Simulation summary

formula  symmetry  case  theory  remark  highest phonon wavenumber at q = 0 (without LO–TO splitting) [cm⁻¹]
ScRhNiIn  F-43m  -  HSE06 hybrid DFT  without LO-TO splitting  235
SnCuY3S7  P6_3  +3% biaxial strain in the (0001) plane  GGA-PBEsol  without LO-TO splitting  407
YLuO2H2  P-4m2  -  r2SCAN meta-GGA  without LO-TO splitting  1203
PtAuWV  Pmmm  -  HSE12s  without LO-TO splitting  234
IrTa  Cmcm  -  MACE-MPA-0 (machine-learned potential)  without LO-TO splitting  134
HgCd4Te5  Imm2  -  Stillinger-Weber (force field)  without LO-TO splitting  202
CrCu2S4  I-42m  at 2 GPa  rVV10  without LO-TO splitting  456
ZnNi2Sc3  P4/mmm  -  MACE-MPA-0 (machine-learned potential)  without LO-TO splitting  205
Zn4MgSe3Te2  R3m  -1% biaxial strain in the (0001) plane  HSE06 hybrid DFT  without LO-TO splitting  316
Ni2W  Immm  -2% biaxial strain in the (001) plane  GGA-PBEsol  without LO-TO splitting  288
Zn3CdO4  P-4m2  -  r2SCAN meta-GGA  without LO-TO splitting  539
sodium hexafluorostannate  P-31m  -  SG4  without LO-TO splitting  545